VPt2O6 (P4_2/mnm, no. 136), temperature: 300 by Boltzmann equation in PET-OMat, on a structure that the potential relaxed and DFT didn't (remark: without scattering by spins) => mean LTC at 300 K (phonon Boltzmann equation, machine-learned force field) 35.03 W/(m·K), BTE-calculated κ_latt in the direction of easiest heat flow at 300 K (ML interatomic potential) 39.20 W/(m·K), lattice contribution to the thermal conductivity at 300 K, minimized over direction (Boltzmann equation, ML interatomic potential) 32.95 W/(m·K), lattice thermal conductivity anisotropy ratio κ_max/κ_min at 300 K (BTE, machine-learned potential) 1.19, direction-averaged LTC in the isotopically pure limit at 300 K (MLP-based phonon BTE) 35.41 W/(m·K), lattice thermal conductivity along the a axis at 300 K from the Boltzmann transport equation with a machine learning interatomic potential 32.95 W/(m·K)
Bi2Sb (Pmma, no. 51), start: r²SCAN by G0W0 from r2SCAN => G0W0 quasiparticle lifetime of electrons 2 eV above the Fermi level 9.8 fs, G0W0 electron inelastic mean free path at 2 eV 14.6 nm, G0W0 hole lifetime at 2 eV 9.9 fs, inelastic scattering length of holes at 2 eV in the G0W0 approximation 7.4 nm, G0W0 electron inelastic mean free path at 5 eV 2.2 nm
Bi2Cu3La3Sb2(3 0 1) surface (I2_13, no. 199) by r²SCAN (remark: may be polar) => surface energy γ 1.01 J/m^2
Pd8O4BrCl7 (P1, no. 1) by r²SCAN => atomic volume 20.1 Å³/atom
Sc2CF2 (C2/m) by r²SCAN => shear modulus 27 GPa, Young modulus 72 GPa
CuBO2 (I-42d, no. 122), temperature: 300 by HSE06 => largest eigenvalue of the κ_l tensor at 300 K (HSE06 + BTE) 9.31 W/(m·K), average lattice thermal conductivity without isotope scattering at 300 K from the Boltzmann transport equation using HSE06 8.86 W/(m·K), fractional four-phonon scattering rate Γ_4/Γ_tot of heat-carrying phonons at 300 K from the HSE06 Boltzmann transport equation (BTE) 21.8 %, phonon mean-free-path at a normalised accumulated thermal conductivity of 0.5 at 300 K (Peierls–Boltzmann equation, HSE06) 58.2 nm, a-axis lattice thermal conductivity at 300 K (BTE, HSE06) 8.50 W/(m·K), κ_ph,b (300 K, HSE06 BTE) 8.50 W/(m·K)
CoWB (Pnma, no. 62) by r²SCAN => incompressibility 357 GPa
Sn4Ag3KGe3Si3As12 (C2, no. 5) by HSE06 => calculated lowest direct bandgap 1.25 eV
La4AlS3 (Pm-3m) by r²SCAN => density ρ 5.15 g/cm³, N(E_F) 0.297 per eV per atom
AlNaKCsH2F4 (I-4m2, no. 119) by HSE06 => calculated lowest direct bandgap 6.98 eV, calculated E_g^SOC 6.97 eV
VAlO4 (C222_1, no. 20) by r2SCAN+U => density ρ 1.98 g/cm³, signed distance to the hull of all other phases (positive above) 40 meV per atom
Pd3P4S2 (Pbca, no. 61), temperature: 300 by r2SCAN+rVV10 => c-axis lattice thermal conductivity at 300 K from the Boltzmann transport equation with r2SCAN 30.36 W/(m·K)
NbH (R-3m, no. 166) by r2SCAN+D4 => ΔH_f -0.18 eV per atom
InGeS (P3m1) by r2SCAN+rVV10 => net magnetization 0.00 μB per atom
GaCu (P-6m2, no. 187) by r2SCAN+rVV10 => ΔH_f -0.02 eV per atom
karrooite (Ti2MgO5) by r²SCAN => density ρ 3.66 g/cm³, cohesive energy 6.44 eV per atom; vs experimental value: density = 3.66 g/cm³